DFT results

Our DFT code (r²SCAN) gives InSe, doped with 10^17.5 cm⁻³ Cd, grown at 600 °C with anion share 0.6 a log10 of the holes per cm³ of 17.36, an acceptor level of 0.0587 eV, a log10 of the compensating charge per cm³ of 15.87 and a supersaturation of -0.135 eV.
VASP (PBEsol with hybrid band edges) predicts that Si, doped with 10^18.5 cm⁻³ B, grown at 700 °C has a log10 of the holes per cm³ of 18.50, a log10 of the solubility per cm³ of 18.76 and a supersaturation of -0.0954 eV.
Our DFT code (r²SCAN) gives WS2 grown at 700 °C (anion share 0.6) with Ta at a doping level of 10^20.35 cm⁻³ a log10 of the holes per cm³ of 20.35, an acceptor level of 0.110 eV and a supersaturation of -0.0972 eV.
VASP (PBEsol with hybrid band edges) gives zinc-doped GaSb containing 10 mol% GaAs, with a dopant concentration of 10^19.85 cm⁻³, after growth in 10^−1 bar of hydrogen at 500 °C and anion share 0.7 followed by annealing at 400 °C a log10 of the holes per cm³ of 19.85, an acceptor level of 0.0118 eV, a log10 of the compensating charge per cm³ of 15.48 and a supersaturation of -0.137 eV.
VASP (PBEsol with hybrid band edges) predicts that SnS grown at 450 °C (anion share 1) with Na at a doping level of 10^20.03 cm⁻³ has a log10 of the holes per cm³ of 20.03, a log10 of the compensating charge per cm³ of 14.87 and a supersaturation of -0.0352 eV.
VASP (PBEsol with hybrid band edges) gives SnS, doped with 10^19 cm⁻³ Na and 10^20.4 cm⁻³ Sb, grown at 700 °C with anion share 1 and 10^−2.5 bar of hydrogen, annealed at 275 °C (remark: hydrogen from H2 or its compound with the anion, whichever gives it the lower chemical potential) a log10 of the holes per cm³ of 19.65, an acceptor level of 0.00140 eV, a log10 of the solubility per cm³ of 20.74 and a supersaturation of -0.0882 eV.
VASP (PBEsol with hybrid band edges) gives CuI grown at 150 °C (anion share 1) with Zn at a doping level of 10^18 cm⁻³ a log10 of the holes per cm³ of 18.84, an acceptor level of 0.150 eV and a log10 of the compensating charge per cm³ of 15.4.
VASP (PBEsol) gives ZnTe, doped with 10^20.47 cm⁻³ As, grown at 1000 °C with anion share 0.2 and 10^−1 bar of hydrogen, annealed at 450 °C a log10 of the holes per cm³ of 20.47, a log10 of the solubility per cm³ of 20.49 and a supersaturation of -0.0149 eV.
VASP (PBEsol with hybrid band edges) gives Si, doped with 10^17.5 cm⁻³ In and 10^20 cm⁻³ Sn, grown at 1000 °C with 10^−3 bar of hydrogen a log10 of the holes per cm³ of 17.24, an acceptor level of 0.0977 eV, a log10 of the solubility per cm³ of 16.79 and a supersaturation of 0.181 eV.
Our DFT code (r²SCAN) predicts that GaSe grown at 600 °C (anion share 0.7) with Zn at a doping level of 10^16.2 cm⁻³ has a log10 of the holes per cm³ of 16.02, a log10 of the compensating charge per cm³ of 12.01, a log10 of the solubility per cm³ of 17.72 and a supersaturation of -0.475 eV.
Our DFT code (r²SCAN) predicts that GaP grown at 1000 °C (anion share 0.7) with Mg at a doping level of 10^17.7 cm⁻³ has a log10 of the holes per cm³ of 17.64 and a supersaturation of -0.718 eV.
VASP (PBEsol with hybrid band edges) gives BP grown at 1100 °C (anion share 1) with Be at a doping level of 10^17.4 cm⁻³ a log10 of the holes per cm³ of 17.28, an acceptor level of 0.0792 eV, a log10 of the solubility per cm³ of 18.29 and a supersaturation of -0.372 eV.
HSE (33% exact exchange) defect energies in mass action gives GaSb grown at 400 °C (anion share 0.65) with Be at a doping level of 10^19.18 cm⁻³ a log10 of the holes per cm³ of 19.18, a log10 of the compensating charge per cm³ of 12.08 and a supersaturation of -0.101 eV.
HSE (33% exact exchange) defect energies in mass action predicts that SnSe grown at 700 °C (anion share 1) with Li at a doping level of 10^20.3 cm⁻³ has a log10 of the holes per cm³ of 20.32 and a supersaturation of 0.202 eV.
VASP (PBEsol with hybrid band edges) gives GaSb, doped with 10^20.05 cm⁻³ Zn, grown at 700 °C with anion share 0.7 and 10^−1 bar of hydrogen, annealed at 400 °C a log10 of the holes per cm³ of 20.05, an acceptor level of 0.0107 eV, a log10 of the compensating charge per cm³ of 17.13, a log10 of the solubility per cm³ of 20.40 and a supersaturation of -0.212 eV.
VASP (PBEsol with hybrid band edges) gives CdTe, doped with 10^16.75 cm⁻³ Li, grown at 1000 °C with anion share 0.8 a log10 of the holes per cm³ of 17.44, an acceptor level of 0.0498 eV, a log10 of the solubility per cm³ of 21.42 and a supersaturation of -1.09 eV.
VASP (PBEsol with hybrid band edges) predicts that ZnTe with 35% CdTe, doped with 10^17.8 cm⁻³ As, grown at 1000 °C with anion share 0.6 has a log10 of the holes per cm³ of 17.70, an acceptor level of 0.0577 eV, a log10 of the compensating charge per cm³ of 15.13 and a supersaturation of -0.510 eV.
VASP (PBEsol) predicts that Ge:Al ([Al] = 10^20.03 cm⁻³) grown at 850 °C has a log10 of the holes per cm³ of 20.03, a log10 of the solubility per cm³ of 20.77 and a supersaturation of -0.507 eV.
HSE06 defect energies in mass action predicts that aluminum-doped 4H-SiC with a doping concentration of 10^20.4 cm⁻³, grown at 2200 °C, an anion share of 1 and a hydrogen pressure of 10^−1 bar (remark: hydrogen from H2 or its compound with the anion, whichever gives it the lower chemical potential) has a log10 of the holes per cm³ of 19.55 and a supersaturation of 0.0991 eV.
VASP (PBEsol with hybrid band edges) predicts that Ge:Ga ([Ga] = 10^20.3 cm⁻³) grown at 580 °C has a log10 of the holes per cm³ of 20.30 and an acceptor level of 0.00817 eV.
Our DFT code (r²SCAN) predicts that Si:Ga ([Ga] = 10^19.5 cm⁻³) grown at 700 °C has a log10 of the holes per cm³ of 19.50, an acceptor level of 0.0398 eV and a supersaturation of -0.0650 eV.
Our DFT code (r²SCAN) predicts that WSe2 grown at 1100 °C (anion share 0.85) with Nb at a doping level of 10^20.55 cm⁻³ has a log10 of the holes per cm³ of 20.55, a log10 of the solubility per cm³ of 20.96 and a supersaturation of -0.270 eV.
VASP (PBEsol with hybrid band edges) gives WS2–MoS2 mixed crystal with 25% MoS2 and Ta impurities at a density of 10^20.65 cm⁻³ (growth conditions: 1100 °C, anion share 0.6) a log10 of the holes per cm³ of 20.65, a log10 of the solubility per cm³ of 20.58 and a supersaturation of 0.0530 eV.
VASP (PBEsol with hybrid band edges) predicts that BAs, doped with 10^18.5 cm⁻³ Be, grown at 900 °C with anion share 0.25 and 10^−3 bar of hydrogen, annealed at 575 °C has a log10 of the holes per cm³ of 18.38 and a supersaturation of -0.344 eV.
Our DFT code (r²SCAN) predicts that SnSe grown at 360 °C (anion share 1) with Tl at a doping level of 10^17 cm⁻³ has a log10 of the holes per cm³ of 19.60, a log10 of the solubility per cm³ of 20.46 and a supersaturation of -0.632 eV.
Our DFT code (r²SCAN) predicts that GaAs grown at 760 °C (anion share 0.5) with Zn at a doping level of 10^16.8 cm⁻³ has a log10 of the holes per cm³ of 16.79, a log10 of the solubility per cm³ of 20.53 and a supersaturation of -1.40 eV.
VASP (PBEsol with hybrid band edges) gives AlAs–GaAs mixed crystal with 50% GaAs and Be impurities at a density of 10^20.7 cm⁻³ (growth conditions: 875 °C, anion share 1) a log10 of the holes per cm³ of 19.60, a log10 of the solubility per cm³ of 19.51 and a supersaturation of 0.322 eV.
VASP (PBEsol with hybrid band edges) gives a crystal of GaAs with zinc doping of 10^17.4 per cm³, thermally annealed at 400 °C following 600 °C growth at anion share 0.38 under hydrogen at 10^−1 bar a log10 of the holes per cm³ of 17.36 and a supersaturation of -0.643 eV.
VASP (PBEsol with hybrid band edges) predicts that GaAs with 25% AlAs, doped with 10^18.35 cm⁻³ Be, grown at 850 °C with anion share 1 and 10^−1 bar of hydrogen, annealed at 400 °C has a log10 of the holes per cm³ of 18.09, an acceptor level of 0.0324 eV, a log10 of the compensating charge per cm³ of 17.76 and a supersaturation of -0.586 eV.
Our DFT code (r²SCAN) predicts that ZnSe with 50% ZnTe, doped with 10^17.9 cm⁻³ P, grown at 750 °C with anion share 0.55 has a log10 of the holes per cm³ of 17.59, a log10 of the solubility per cm³ of 18.88 and a supersaturation of -0.372 eV.
Our DFT code (r²SCAN) predicts that CdTe–ZnTe mixed crystal with 40% ZnTe and Li impurities at a density of 10^18 cm⁻³ (growth conditions: 1000 °C, anion share 1) has a log10 of the holes per cm³ of 19.28, a log10 of the solubility per cm³ of 21.09 and a supersaturation of -0.975 eV.
HSE (25% exact exchange, 33% in cubic BN) defect energies in mass action gives BAs, doped with 10^19.55 cm⁻³ Be, grown at 880 °C with anion share 0.2 a log10 of the holes per cm³ of 19.55 and a supersaturation of 0.257 eV.